Simulation summary

Q: What does DFT (PBEsol) give for BiGe₂P₃Zn₂ (C2, No. 5)?
A: The formation energy is -0.06 eV/atom.

Task: estimate the DFT (PBEsol) result for Zr3Ag3Cu2 (P-62m).
Answer: formation energy -0.08 eV/atom

Q: What does PET-MAD-S 1.6 (machine-learned potential) give for Au₂K₂SSe (Pmc2₁, No. 26)?
A: The formation energy is -0.87 eV/atom.

Task: estimate the rev-vdW-DF2 result for AsInSeSn (P3m1, No. 156).
Answer: formation energy -0.26 eV/atom

Task: estimate the MS0 result for As₂Ru₃ (P3̄m1, No. 164).
Answer: formation energy -0.14 eV/atom

Task: estimate the r2SCAN meta-GGA result for CdGa₂O₆Sn (P3̄m1, No. 164) (remark: doubtful: it includes the strain energy of another functional's geometry).
Answer: formation energy -1.74 eV/atom

Task: estimate the PET-OMat-S (machine-learned potential) result for AgAlMg₂ (P6₃/mmc, No. 194).
Answer: formation energy -0.09 eV/atom

Q: What does r2SCAN meta-GGA give for CaZnGeH (P4/nmm)?
A: The formation energy is -0.45 eV/atom.

Task: estimate the PET-OMAD-S (machine-learned potential) result for Cd2MgS3 (Imm2).
Answer: formation energy -0.90 eV/atom

Q: What does DFT-LDA give for CdZnO2 (I-42d) (remark: doubtful: it includes the strain energy of another functional's geometry)?
A: The formation energy is -1.45 eV/atom.

Q: What does PET-MAD-S 1.6 (machine-learned potential) give for Ga₃Hf₂Rh₆Zr (Immm, No. 71)?
A: The formation energy is -0.94 eV/atom.

Q: What does TPSS give for CaCdMgSi₂ (I4̄m2, No. 119)?
A: The formation energy is -0.25 eV/atom.

Q: What does DFT (PBEsol) give for CuCdAlS3 (Cm)?
A: The formation energy is -0.75 eV/atom.

Task: estimate the HSE06 hybrid DFT result for PtS₃Se₃Ta₂ (P3m1, No. 156) (remark: doubtful: it includes the strain energy of another functional's geometry).
Answer: formation energy -0.79 eV/atom

Task: estimate the MS-PBEl result for NbW2Mo5 (I4/mmm) (remark: doubtful: it includes the strain energy of another functional's geometry).
Answer: formation energy -0.06 eV/atom

Q: What does DFT-LDA give for AlC₃NSi₃ (Pm, No. 6) (remark: doubtful: it includes the strain energy of another functional's geometry)?
A: The formation energy is -0.56 eV/atom.

Task: estimate the PET-MAD-S 1.6 (machine-learned potential) result for AgAuCuSbS4 (P222).
Answer: formation energy 0.09 eV/atom

Q: What does HSE06 hybrid DFT give for C₂S₂Ti₃Zr (P3m1, No. 156)?
A: The formation energy is -1.43 eV/atom.

Task: estimate the DFT (PBEsol) result for ordered TaAs₀.₂₅P₀.₇₅ (Cm, No. 8).
Answer: formation energy -0.92 eV/atom

Task: estimate the DFT (PBEsol) result for MgSe₃Zn₂ (Cm, No. 8).
Answer: formation energy -0.84 eV/atom

Q: What does DFT (PBEsol) give for Al₂BInSb₄ (R3m, No. 160)?
A: The formation energy is 0.18 eV/atom.

Task: estimate the DFT-LDA result for KBiSn2O6 (P4mm) (remark: doubtful: it includes the strain energy of another functional's geometry).
Answer: formation energy -1.84 eV/atom

Q: What does PET-MAD-S 1.6 (machine-learned potential) give for Hf4Ru (I4/m)?
A: The formation energy is -0.31 eV/atom.

Task: estimate the r2SCAN meta-GGA result for LiScCl4 (P2/m) (remark: doubtful: it includes the strain energy of another functional's geometry).
Answer: formation energy -2.29 eV/atom

Q: What does r2SCAN+D3(BJ)-ATM give for Ag₂AuF₆K₃ (C2/m, No. 12)?
A: The formation energy is -1.95 eV/atom.

Task: estimate the r2SCAN+D3(BJ) result for Li₂O₅Sc₂Se₂Sr₃ (I4/mmm, No. 139).
Answer: formation energy -2.96 eV/atom

Q: What does PET-OMat-S+D3(BJ) (machine-learned potential) give for CaCsH₆Ir (F4̄3m, No. 216)?
A: The formation energy is -0.41 eV/atom.

Task: estimate the r2SCAN meta-GGA result for Al₃AsGa₂P₄ (Imm2, No. 44).
Answer: formation energy -0.63 eV/atom

Task: estimate the DFT (PBEsol) result for GaGeNaO₄ (I4̄, No. 82).
Answer: formation energy -1.84 eV/atom

Q: What does HSE06 hybrid DFT give for CdHg₄SSe₄ (I4̄m2, No. 119)?
A: The formation energy is -0.39 eV/atom.

Task: estimate the DFT-LDA result for Rb2AgBr3Cl (Amm2) (remark: doubtful: it includes the strain energy of another functional's geometry).
Answer: formation energy -1.37 eV/atom

Task: estimate the AM05 result for AlMoSb (I4mm, No. 107).
Answer: formation energy -0.14 eV/atom